{"formula": "Sc5Co2IrIn2", "sg": "P4/mbm", "xc": "r²SCAN", "electrons per atom (filled shells, In 5s)": 1.2, "band centre from the Fermi level (filled shells, In 5s) [eV]": -5.91, "electrons per atom (filled shells, In 5p)": 2.6, "band centre from the Fermi level (filled shells, In 5p) [eV]": -2.52}
{"formula": "monoclinic Ba5Sr", "sg": "Cm, monoclinic", "xc": "r²SCAN", "resistivity times mean free path along worst axis [×10⁻¹⁶ Ω m²]": 161}
{"formula": "tetragonal InMg14Sn", "sg": "P4/mmm, tetragonal", "xc": "r²SCAN", "unscreened plasma energy of free electrons [eV]": 6.78, "lowest plasmon [eV]": 11.40, "plasmonic quality −ε1/ε2 at 633 nm": 1.9, "sunlight absorbed by an opaque piece [%]": 14, "daylight through a 10 nm film [%]": 20, "width of hyperbolic range [eV]": 0.00}
{"formula": "SrPbMo2O8", "sg": "I-4m2", "xc": "r²SCAN", "hole mass (in the ab plane) [m_e]": 3.8, "hole mass (along c) [m_e]": 1.1}